DFT results

crystal, symmetry, case, method, mean distance to the nearest neighbour [Å], distance between the film's outermost nuclei [Å], shortest distance between two atoms [Å]
fluorite-type cobalt disilicide, -, "(111) surface plane, 9.3 Å film", PBE, 2.307, 7.667, 2.292
tetragonal Cu3Se2, "P-42_1m, tetragonal", "(100) surface plane, 6.2 Å film", PBEsol, 2.322, 5.955, 2.301
tetragonal TiNbRu2, "P4/mmm, tetragonal", "(110) surface plane, 6.6 Å film", PBE, 2.652, 4.568, 2.593
orthorhombic ZrTiSi2, "Pmn2_1, orthorhombic", "(100) surface plane, 5.6 Å film", PBE, 2.505, 3.925, 2.400
tetragonal platinum dibismuthide (PtBi2), "I4/mmm, tetragonal", "(100) surface plane, 8.5 Å film", PBEsol, 2.846, 6.640, 2.716
PtNiGeSi, Pmn21, "(100) surface, 3.5 Å film", PBEsol, 2.364, 2.932, 2.323
ZrPtSi, Pnma, "(010) surface, 5.9 Å film", PBE, 2.551, 4.226, 2.370
orthorhombic CoNi2Cu3, "Pmmm, orthorhombic", "(110) surface plane, 6.2 Å film", PBE, 2.477, 4.189, 2.419